Task: estimate the DFT-PBEsol result for Ge3Si5 (R3m, #160) (-1.6% uniaxial strain along [0001]).
Answer: volume 20.8 Å³/atom

Task: estimate the GLLB-SC result for 8H-CSi (P6_3mc, #186) (+1% biaxial strain in the (0001) plane, other dimensions held).
Answer: calculated band gap 3.01 eV
When unstrained CSi (8H, P63mc) is measured, the band gap is 2.86 eV (indirect, exciton gap).